Calculated properties

crystal & space group & functional & reflectance (450 nm) [%] & reflectance (550 nm) [%] & reflectance (633 nm) [%] & reflectance (650 nm) [%] \\
\hline
LaSnBi & Cmcm & r2SCAN+rVV10 & 48 & 47 & 51 & 52 \\
CuLaAs$_{2}$ & Fmm2 & r²SCAN & 47 & 47 & 44 & 44 \\
Sc2Co3Pd & P63/mmc & r²SCAN & 54 & 57 & 60 & 60 \\
In$_{8}$La & I4/mmm & r²SCAN & 81 & 83 & 82 & 83 \\
LiY2Te3 & Immm & r2SCAN+rVV10 & 27 & 22 & 18 & 17 \\
ScSb & Pm-3m & r²SCAN & 52 & 49 & 47 & 47 \\
Bi$_{3}$Pd$_{2}$ & R-3c & r2SCAN+rVV10 & 63 & 69 & 74 & 75 \\
gallium bismuthide & P4/nmm & r2SCAN+rVV10 & 70 & 56 & 52 & 52 \\
Ni$_{4}$Mg$_{5}$La$_{9}$ & P4/mmm & r²SCAN & 52 & 57 & 58 & 59 \\
Zn$_{4}$Cu$_{3}$Y$_{2}$ & Fmmm & r²SCAN & 69 & 68 & 70 & 70 \\
TaHfSe$_{4}$ & P2/m & r2SCAN+rVV10 & 26 & 38 & 44 & 44 \\
Pt$_{3}$NiLa$_{4}$ & Pmm2 & r²SCAN & 46 & 47 & 48 & 49 \\
ZnAu$_{2}$CuMg$_{2}$Sc$_{2}$ & P-4m2 & r²SCAN & 35 & 46 & 61 & 64 \\
YRhAgAu & Pmmm & r²SCAN & 58 & 57 & 58 & 59 \\
Ca4Cu2Ag5 & P2/m & r²SCAN & 60 & 67 & 69 & 69 \\
Mo$_{6}$VTi & P4/mmm & r²SCAN & 57 & 60 & 61 & 61 \\
NiMnYC$_{2}$ & I-4m2 & r²SCAN & 44 & 51 & 48 & 49 \\
Pb$_{2}$EuCa & P4/mmm & r²SCAN & 45 & 54 & 62 & 63 \\
Cu4Zn5Ga & C2/m & r²SCAN & 64 & 73 & 76 & 77 \\
YRuGe2 & P21/m & r²SCAN & 44 & 45 & 48 & 49 \\
Ca2Pd3P4 & I4/mmm & r²SCAN & 42 & 57 & 62 & 63 \\
Ga$_{4}$RhSc & Cmcm & r²SCAN & 56 & 60 & 61 & 61 \\
MgTa3S6 & P6322 & r²SCAN & 37 & 31 & 30 & 29 \\
LaAu2Ga2 & I4/mmm & r²SCAN & 50 & 57 & 63 & 65 \\
CaAu8Al4 & I4/mmm & r²SCAN & 64 & 68 & 73 & 75 \\
AlNi$_{3}$Ca$_{2}$Si$_{4}$ & P-4m2 & r²SCAN & 38 & 43 & 50 & 52 \\
La3Ir7Ga2 & R-3m & r²SCAN & 57 & 62 & 65 & 65 \\
ZrPt2Zn3 & P6/mmm & r²SCAN & 50 & 49 & 54 & 57 \\
Al$_{7}$Ca$_{2}$ & R-3m & r²SCAN & 69 & 69 & 69 & 69 \\
Ti$_{5}$Y & P-62m & r²SCAN & 57 & 61 & 57 & 57 \\
AlNi$_{7}$Ge$_{2}$ & I4/mmm & r²SCAN & 51 & 59 & 64 & 65 \\
SnCu$_{6}$Pd & P-6m2 & r²SCAN & 61 & 71 & 74 & 74 \\